DFT results

Hf5TiN6 [P-6m2]
functional: DFT-HSE06
electronic density of states near the Fermi level (within about 0.4 eV): 0.189 states/eV per atom

Hf8C3N4 [C2/m]
functional: OFR2
electronic density of states near the Fermi level (within about 0.4 eV): 0.245 states/eV per atom

La8RuIrPt2 [P2/m], gallium replacing platinum, 1 of 8 replaced
functional: DFT-PBEsol
electronic density of states near the Fermi level (within about 0.4 eV): 1.042 states/eV per atom

Pd3In [Fmmm]
functional: LAK
electronic density of states near the Fermi level (within about 0.4 eV): 0.463 states/eV per atom